DFT results

| crystal | symmetry | system | method | electron work function [eV] | experimental value |
|---|---|---|---|---|---|
| cubic indium metal (In) | Im-3m | (0 0 1)-oriented surface, 9.3-Å-thick slab | r²SCAN | 4.00 | In (phase not stated): work function 4.12 eV (polycrystal or average over low-index faces) |
| RuNiAl2 | P4/mmm | (110) surface, 4.2 Å film | GGA-PBE | 4.77 | - |